First-principles data

r²SCAN+rVV10 gives MgHgCd$_2$Se$_4$ in I$\bar{4}$2m a volume of 27.9 Å³ per atom.

DFT-r2SCAN predicts that a (100) slab of YRhGe$_2$ in Immm (YRhGe$_2$ termination above YRhGe$_2$) has a work function of 4.28 eV.